DFT results

- CoGaAlS₄ (space group #91): r2SCAN c-axis electron effective mass 9.9 m0
- GaSe2 (space group Pm): r²SCAN+rVV10 4s-projected electron count per Ga site in the occupied bands 1.1, occupied Ga 4s band centre relative to the VBM -7.74 eV, 4p-projected electron count per Ga site in the occupied bands 1.7, 4p-projected electron count per Se site in the occupied bands 4.3, occupied Se 4p band centre relative to the VBM -3.59 eV